We ran r²SCAN+rVV10 on C₁₂H₁₆O₃S [P2₁] and found that its electrons per atom (filled shells, S 3p) is 2.8 and its band centre from the valence band top (filled shells, S 3p) is -4.54 eV.
We ran DFT-r2SCAN on Ru₄Er₃Si₁₂ [Cmce] and found that its electrons per atom (filled shells, Er 5d) is 2.2, its band centre from the Fermi level (filled shells, Er 5d) is -3.81 eV, its electrons per atom (filled shells, Ru 4d) is 7.6, its band centre from the Fermi level (filled shells, Ru 4d) is -3.36 eV, its electrons per atom (filled shells, Si 3p) is 2.7 and its band centre from the Fermi level (filled shells, Si 3p) is -4.67 eV.
When In₂PtLa₅ [Pbam] is calculated with DFT-r2SCAN, the electrons per atom (filled shells, La 5d) is 2.1, the band centre from the Fermi level (filled shells, La 5d) is -1.51 eV, the electrons per atom (filled shells, La 4f) is 0.1, the band centre from the Fermi level (filled shells, La 4f) is -1.36 eV, the electrons per atom (filled shells, Pt 5d) is 8.8 and the band centre from the Fermi level (filled shells, Pt 5d) is -3.80 eV.
When Cu3FeS8 [R-3] is calculated with DFT-r2SCAN, the electrons per atom (filled shells, Cu 3d) is 9.6, the band centre from the Fermi level (filled shells, Cu 3d) is -2.74 eV, the electrons per atom (filled shells, Fe 3d) is 6.8, the band centre from the Fermi level (filled shells, Fe 3d) is -1.91 eV, the electrons per atom (filled shells, S 3p) is 4.4 and the band centre from the Fermi level (filled shells, S 3p) is -4.70 eV.